Simulation summary

HgGe5Si2SbAs (P3m1, no. 156) / DFT (r2SCAN) / atomic volume: 25.2 A^3/atom
Cu2Hg3Ga2S2Cl6 (P-1), (001) surface / DFT (r2SCAN) / surface energy σ: 0.04 J m-2
BiPb5Te6 (P-3m1, no. 164), start: r²SCAN / G₀W₀@r2SCAN / inelastic lifetime τ of 2 eV electrons in the G0W0 approximation: 7.5 fs / G₀W₀ IMFP for 2 eV electrons: 8.2 nm / inelastic lifetime τ of 2 eV holes in the G0W0 approximation: 21.6 fs / hole IMFP at 2 eV (G0W0): 14.0 nm / G₀W₀ IMFP for 5 eV electrons: 2.2 nm
SnCd3Na2O6 (P3112, no. 151) / DFT (r2SCAN) / G: 53 GPa / elastic modulus: 137 GPa
Ti2In3ScSe10 (C2/m, no. 12) / r2SCAN+rVV10 / magnetic moment per atom: 0.00 μB per atom
Bi2Mg2K (I4/mmm, no. 139) / r2SCAN+rVV10 / ΔEf: -0.45 eV per atom
PbHfSe3 (Pnma) / r2SCAN+rVV10 / ρ_calc: 7.74 g/cc / energy relative to the most stable decomposition products: 12 meV/atom / cohesive energy of the solid: 4.76 eV per atom
Au3Sn2Sb (P63/mmc) / r2SCAN+rVV10 / ρ_calc: 11.47 g/cc / energy relative to the most stable decomposition products: 22 meV/atom / cohesive energy of the solid: 3.61 eV per atom / density of states at the Fermi level: 0.44 per eV per atom